| formula | system | method | remark | result |
|---|---|---|---|---|
| bare W(110) | reaction SiH3(NSi2H6) → SiH2(NSi2H6)* + H* at a full inhibitor layer of aniline (bound by aniline → C6H6N* + ½ H2; 2.7 per nm²), less one molecule per cell,, 1.48 nm² cell | optB88-vdW//r2SCAN+rVV10 | not checked against measurements; from a constrained structure, not a true saddle | TS energy relative to separated reactants -3.28 eV; increase in TS energy caused by the inhibitor, relative to the uninhibited surface, each at its best site 2.08 eV |
| amorphous SiO2 with 4.1 OH per nm² | reaction O-H* + SiHCl3 → O-SiHCl2* + HCl, 1.45 nm² cell | rev-vdW-DF2//r2SCAN+rVV10 | r2SCAN+rVV10 missed its lab check on barriers; a lower path may exist; one patch of a glass that a learned potential made; the reference surface relaxed to a lower form; the slab has a lower form | TS energy relative to separated reactants 0.31 eV |